DFT results

r²SCAN predicts that rhombohedral potassium hexafluoroiodate (KIF6) (No. 148) has a calculated smallest direct gap of 4.307 eV.
PBEsol gives monoclinic CuBi3O6 (No. 10) a calculated smallest direct gap of 0.612 eV.
RS-DDH+SOC predicts that Hf3Pt2SSe9 (P3m1) (-0.5% uniaxial strain along [1-100]) has a calculated smallest direct gap of 1.389 eV.
r2SCAN+SOC gives BeZn4SeTe4 (Imm2) (-1.5% biaxial strain in the (001) plane) a calculated smallest direct gap of 1.755 eV.